HISS predicts that oxygen interstitial near the heterointerface of an amorphous HfO2 film on amorphous In3GaZn2O8 (located 0.3 Å from interface 2 within a-In3GaZn2O8, at q = 0 bonded to 1 Hf + 1 In + 1 O, at q = -2 bonded to 2 Hf + 1 In) (remark: one site in one model; not converged with the cell's size; its depth differs with its charge; the same calculation in HSE06 missed its lab check) has an effective correlation energy U (charge -1) of -1.46 eV.
r²SCAN+rVV10 gives the band of the bend of CH bonded to two C and Co (the 5th highest in wavenumber of 6 such; 2 modes per cell) at the reacting site after the step CoCp(CO)2 → Co(C5H5)(CO)* + CO* on bare Mo(110) (1.1 nm² cell) (remark: such values missed their lab check in r2SCAN+rVV10; the product may have lower forms) a harmonic wavenumber (intensity-weighted mean) of 919 cm-1 and a harmonic wavenumber with D in place of H of 736 cm-1.
DFT (r2SCAN) predicts that an O atom (bonded to 2 In and 2 Zn; 3.13 Å from the defect) at an O vacancy (charge 0; the missing O was bonded to 3 In and 1 Zn; nearest metals In at 2.0 Å, In at 2.1 Å, Zn at 2.5 Å, In at 2.7 Å and Zn at 2.9 Å) in amorphous In-Ga-Zn oxide (In:Ga:Zn = 3:1:1) (remark: such values missed their lab check; a learned potential made the glass; it may ionize in a larger cell) has a quadrupole coupling C_Q of ¹⁷O of -2.37 MHz and a field-gradient asymmetry η of 0.65.
PBE0-D3(BJ)//ωB97X-D3(BJ) predicts that the gas-phase ion-pair formation e⁻ + WCl4(OiPr)2 → WCl3(OiPr)2⁺ + Cl⁻ + e⁻ (remark: not checked against measurements) has a thermochemical threshold energy at 0 K of 6.19 eV.
DFT (r2SCAN) gives vacancy-mediated migration of Co in IrO2 in P42/mnm (Ir sublattice, paired with V_Ir, rich limits at the elemental references or the onset of spontaneous vacancy formation, other compounds not considered) (remark: this method missed its lab check; a lower path may be missing; diffusion in real samples may be far faster) an activation energy of diffusion with equilibrium vacancies (Ir-rich) of 8.17 eV and an activation energy of diffusion with equilibrium vacancies (O-rich) of 5.31 eV.
r²SCAN+rVV10 gives a capacitor at V = 0 (film: wurtzite Al0.67Sc0.33N (0001), both electrodes: TiN (111) with Ti termination) (8 cation planes thick, ordered alloy with zigzag chains of the rarer cation, rock-salt TiN strained to fit the film, single domain, with 1/3 O added for each outermost cation at its top interface) (remark: not checked against measurements; the electrode is strained by up to 5.6%; an interface reacted) an energy difference between the polarities (polarized up minus down) of -0.52 J/m².
r²SCAN-D4//ωB97X-D3(BJ) gives the gas-phase dissociative ionization e⁻ + TeMePh → TePh⁺ + CH3 + 2 e⁻ (remark: not checked against measurements) a thermochemical threshold energy at 0 K of 9.79 eV.
DFT (r2SCAN) gives an O atom (bonded to 2 In and 1 Ga; 2.40 Å from the defect) at an O vacancy holding two H (charge 0; as two H on metals; the missing O was bonded to 2 In and 2 Ga; nearest metals Ga at 2.2 Å, In at 2.3 Å, In at 2.4 Å, Ga at 2.5 Å and In at 3.4 Å) in amorphous oxide with a metal composition of In:Ga:Zn = 2:3:1 (remark: such values missed their lab check; a learned potential made the glass) a quadrupole coupling C_Q of ¹⁷O of 5.78 MHz and a field-gradient asymmetry η of 0.20.
r²SCAN on PBEsol geometries gives a random distribution of W on the Ir sublattice of IrAl in Pm-3m (2.8 defects per 100 lattice sites, i.e. 6% of the Ir sublattice) a density of states at the Fermi level of 0.15 states/(eV atom).
DFT (r2SCAN) gives an O atom (bonded to 4 In at 2.09 to 2.30 Å) in In2O3 (amorphous) (non-defective cell, melt-quench realization 5) (remark: such values missed their lab check; a learned potential made the glass) a quadrupole coupling C_Q of ¹⁷O of 1.50 MHz and a field-gradient asymmetry η of 0.16.
DFT (r2SCAN) predicts that the Li-Sc pair (Li_Ga–Sc_Ga) in wurtzite GaN (net magnetization 1 μB (q = -1), 0 μB (q = -2)) (remark: from an extrapolated curve; such values missed their lab check) has a relaxation energy (charge -1, from the geometry of charge -2) of 0.29 eV and a Huang Rhys factor (charge -1, from the geometry of charge -2) of 6.8.
TASK on r²SCAN geometries predicts that InAlP2 (P-4m2) with O replacing 3.12% of the P atoms, i.e. 6.8×10²⁰ O atoms per cm³ (ordered alloy phase, periodic dopants in the neutral charge state, undoped r2SCAN lattice vectors, spin-orbit effects omitted) (remark: not checked against measurements) has a computed mean energy of the second-lowest majority-spin impurity band in the gap (above the valence band edge) of 2.16 eV, a computed bottom of the second-lowest majority-spin impurity band in the gap (above the valence band edge) of 2.07 eV, a computed top of the second-lowest majority-spin impurity band in the gap (above the valence band edge) of 2.29 eV, a filling of the second-lowest majority-spin impurity band in the gap of 0.0 %, a share on O of the second-lowest majority-spin impurity band in the gap of 5 % and a share on O's neighbors of the second-lowest majority-spin impurity band in the gap of 45 %.